Calculations on monoclinic C1 Ge2 Pb1 Si3 Sn1 in #6 with HSE06 hybrid DFT (remark: doubtful: the cell and its end members may not have kept one structure) yield a ΔE_mix vs. Pm SnPbGe3Si3 and Pm SnPbC3Si3 of 104.1 meV atom⁻¹.